DFT results

PET-MAD-S 1.6+D3(BJ) (machine-learned potential) predicts that tetragonal MgZnO2 (P-4m2) (biaxially strained by -1.2% in the (100) plane) has a lowest optical phonon at the zone centre (negative if imaginary) of 187.5 cm⁻¹. PBE predicts that orthorhombic InSbS4 (Cmmm) has a lowest optical phonon at the zone centre (negative if imaginary) of -92.69 cm⁻¹.